First-principles data

W$_4$S$_3$Se$_4$Te in P3m1, #156 / r²SCAN (remark: doubtful: it includes the strain energy of another functional's geometry) / formation energy: -0.62 eV/atom
Sr3PbV2O9 in P-62c / PBE+U / formation energy: -2.69 eV/atom
VTiLa$_2$S$_6$ in Fm$\bar{3}$m, #225 / GGA-PBEsol / formation energy: -1.55 eV/atom
CaBaF$_4$ in P4/mmm, #123 / PET-MAD-S 1.6 (machine-learned potential) / formation energy: -4.18 eV/atom
wurtzite ZnS in P63mc / GGA-PBE / formation energy: -0.80 eV/atom; vs experiment: ZnS (zinc blende, F-43m): formation enthalpy -203 kJ/mol (298 K)
ZnBaAsI in Pmm2, #25 / GGA-PBEsol / formation energy: -0.76 eV/atom
HfSmSi in I4/mmm, #139 / MACE-MPA-0 (machine-learned potential) / formation energy: -0.59 eV/atom
Hg$_6$SSe$_5$ in P3m1, #156 / r²SCAN / formation energy: -0.24 eV/atom
SnCdO$_2$ in P4mm, #99 / MACE-MPA-0 (machine-learned potential) (remark: doubtful: it includes the strain energy of another functional's geometry) / formation energy: -1.11 eV/atom
NbInC$_2$ in P6$_3$mc, #186 / MACE-MPA-0+D3(BJ) (machine-learned potential) / formation energy: 0.59 eV/atom
Te$_2$SiO$_6$ in P2$_1$/c, #14 / MACE-MPA-0 (machine-learned potential) / formation energy: -1.74 eV/atom
PZO in Pnma, #62 / MACE-MPA-0 (machine-learned potential) / formation energy: -2.59 eV/atom
In$_4$AsSb$_3$ in P$\bar{4}$3m, #215 / PBE+D3(BJ) / formation energy: -0.06 eV/atom
PZT 50/50 in P4mm, #99 / r²SCAN (remark: doubtful: it includes the strain energy of another functional's geometry) / formation energy: -2.67 eV/atom
AlAuS$_2$ in P6$_3$/mmc, #194 / SevenNet-0 (machine-learned potential) / formation energy: -0.71 eV/atom
Bi$_2$Sb$_2$P$_3$Cl$_3$ in Cm, #8 / PET-OMAD-S (machine-learned potential) / formation energy: -0.05 eV/atom